{"compound": "Rb2BaTa2O7", "space_group": "I4/mmm", "method": "r2SCAN+SOC", "valence-band spin splitting Δv [meV]": 0.00, "valence-band linear Rashba/Dresselhaus spin-splitting coefficient [eV Å]": 0.00, "spin splitting of the conduction band [meV]": 0.00, "coefficient α of the linear-in-k spin splitting in the conduction band [eV Å]": 0.00}
{"compound": "MgHfZn17", "space_group": "R3m", "method": "r2SCAN", "L* (CIELAB colour)": 85, "redness (a*)": -1, "color parameter b*": -2, "CIELAB chroma C*": 2}
{"compound": "ZrSn3F10", "space_group": "Cmcm", "method": "r2SCAN", "zirconium 4d occupation number per atom": 1.5, "centre of gravity of the occupied Zr 4d states with respect to the top of the valence band [eV]": -4.71, "tin 5s occupation number per atom": 1.8, "centre of gravity of the occupied Sn 5s states with respect to the top of the valence band [eV]": -2.94, "tin 5p occupation number per atom": 0.7, "centre of gravity of the occupied Sn 5p states with respect to the top of the valence band [eV]": -3.75}
{"compound": "Na3Sc2PaS6", "space_group": "C2/m", "method": "r2SCAN", "electric field gradient Vzz at Sc [×10²¹ V/m²]": 0.06, "EFG asymmetry parameter η at the Sc site": 0.52, "magnitude of the Sc quadrupole coupling constant [MHz]": 0.340, "Sc NQR frequency ν_NQR (highest line) [MHz]": 0.071}
{"compound": "Sc2CoInC", "space_group": "P4/mmm", "method": "r2SCAN", "average atomic basin volume of scandium from Bader analysis [Å^3]": 11.0, "average atomic basin volume of cobalt from Bader analysis [Å^3]": 15.6, "average atomic basin volume of indium from Bader analysis [Å^3]": 29.4, "average atomic basin volume of carbon from Bader analysis [Å^3]": 13.8}
{"compound": "Ni3Al5", "space_group": "C2/c", "method": "r2SCAN", "unscreened plasma frequency [eV]": 4.46, "r.m.s. Fermi speed [×10⁵ m/s]": 6.67, "ρ0 × λ [×10⁻¹⁶ Ω m²]": 17.3, "lowest Drude plasma frequency [eV]": 3.94, "max. plasma freq. [eV]": 4.74, "resistivity–mean free path product along the best axis [×10⁻¹⁶ Ω m²]": 15.3}
{"compound": "hafnium(IV) selenide (HfSe2)", "space_group": "R-3m", "method": "r2SCAN+rVV10", "energy spacing of the two uppermost valence bands [eV]": 0.00}
{"compound": "Pd12Ga3Sb", "space_group": "P4/mmm", "method": "r2SCAN", "ratio of absorption cross-section to particle volume for a small sphere suspended in water at wavelengths of 400 to 700 nm [μm²/μm³]": 12, "ratio of absorption cross-section to particle volume for a small sphere suspended in water at wavelengths of 700 to 1350 nm [μm²/μm³]": 3.1}
{"compound": "NiPd", "space_group": "Pmma", "method": "r2SCAN", "volume [Å3/atom]": 13.0}
{"compound": "CsZnScTe2Se", "space_group": "Cmcm", "method": "r2SCAN+rVV10", "electric field gradient Vzz at Te [×10²¹ V/m²]": 16.4, "EFG asymmetry parameter η at the Te site": 0.07, "electric field gradient Vzz at Se [×10²¹ V/m²]": 9.44, "EFG asymmetry parameter η at the Se site": 0.25}
{"compound": "La4Ti3O12", "space_group": "P-1", "method": "r2SCAN", "oxygen 2p occupation number per atom": 4.8, "centre of gravity of the occupied O 2p states with respect to the top of the valence band [eV]": -2.01}
{"compound": "TiCoCuZn", "space_group": "F-43m", "method": "r2SCAN", "real part of the relative permittivity at 633 nm": 4.4, "imaginary part of the dielectric constant at a wavelength of 633 nm": 20}
{"compound": "Ta4Au2CN", "space_group": "P-3m1", "method": "r2SCAN", "maximum ρλ over the transport axes [×10⁻¹⁶ Ω m²]": 22.1}
{"compound": "YRh4Ga3", "space_group": "R-3m", "method": "r2SCAN", "unscreened plasma frequency [eV]": 4.05, "r.m.s. Fermi speed [×10⁵ m/s]": 6.24, "ρ0 × λ [×10⁻¹⁶ Ω m²]": 20.4, "lowest Drude plasma frequency [eV]": 2.64, "max. plasma freq. [eV]": 4.59, "resistivity–mean free path product along the best axis [×10⁻¹⁶ Ω m²]": 16.1}
{"compound": "Cu8SiSe6", "space_group": "Pmn21", "method": "r2SCAN+SOC", "valence-band spin splitting Δv [meV]": 0.00, "valence-band linear Rashba/Dresselhaus spin-splitting coefficient [eV Å]": 0.19, "spin splitting of the conduction band [meV]": 0.00, "coefficient α of the linear-in-k spin splitting in the conduction band [eV Å]": 0.10}
{"compound": "YPdPtAl", "space_group": "P6_3mc", "method": "r2SCAN", "avg. Bader charge (Y) [e]": 1.80, "avg. Bader charge (Pd) [e]": -1.29, "avg. Bader charge (Pt) [e]": -2.21, "avg. Bader charge (Al) [e]": 1.70}
{"compound": "TaCr", "space_group": "P6_3/mmc", "method": "r2SCAN", "Ta 5d PDOS at EF (states/eV/Ta atom)": 0.44, "Cr 3d PDOS at EF (states/eV/Cr atom)": 0.70}
{"compound": "TeBrO3F5", "space_group": "P2_1/c", "method": "r2SCAN+rVV10", "electric field gradient Vzz at Te [×10²¹ V/m²]": -8.06, "EFG asymmetry parameter η at the Te site": 0.17, "electric field gradient Vzz at Br [×10²¹ V/m²]": -41.7, "EFG asymmetry parameter η at the Br site": 0.19, "magnitude of the Br quadrupole coupling constant [MHz]": 311, "Br NQR frequency ν_NQR (highest line) [MHz]": 157}
{"compound": "FePt3Cu2", "space_group": "Cmmm", "method": "r2SCAN", "magnetic moment [Bohr magnetons per atom]": 0.00}
{"compound": "Sc2Ru5AlSi2", "space_group": "P4/mbm", "method": "r2SCAN", "bare Drude plasma energy [eV]": 3.43, "minimum Drude plasma frequency over polarization directions [eV]": 2.55, "energy of the lowest plasmon mode [eV]": 20.71, "solar absorptance αs (opaque) [%]": 50, "visible transmittance T_vis at a film thickness of 10 nm [%]": 25, "spectral extent of optical hyperbolicity [eV]": 0.00}
{"compound": "TlAg2SbCl6", "space_group": "R-3", "method": "r2SCAN+rVV10 shifted to the HSE06 gap", "zero-frequency electronic refractive index": 2.13, "high-frequency dielectric constant": 4.52, "optical constant n at 589 nm": 2.24, "birefringence in the long-wavelength limit": 0.034, "birefringence value (Δn) at λ = 589 nm": 0.035, "Vd": 12}
{"compound": "HfCu2", "space_group": "I4/mmm", "method": "r2SCAN", "reflectivity for light of wavelength 450 nm [%]": 46, "reflectivity for light of wavelength 550 nm [%]": 54, "reflectivity for light of wavelength 633 nm [%]": 53, "reflectivity for light of wavelength 650 nm [%]": 53}
{"compound": "monoclinic Y2MoO6", "method": "r2SCAN", "n-type DOS effective mass [m_e]": 14, "effective density of states in the conduction band at room temperature [cm^-3]": 1.3e+21, "CB1–CB2 separation [eV]": 0.00, "hole mass [m_e]": 2.4, "density-of-states mass md* for holes [m_e]": 5.7, "Nv at room temperature [cm^-3]": 3.4e+20}
{"compound": "potassium aluminium molybdate (KAlMo2O8)", "space_group": "P-3m1", "method": "r2SCAN shifted to the HSE06 gap", "zero-frequency electronic refractive index": 1.86, "high-frequency dielectric constant": 3.44, "optical constant n at 589 nm": 1.90, "birefringence in the long-wavelength limit": 0.042, "birefringence value (Δn) at λ = 589 nm": 0.044, "Vd": 30}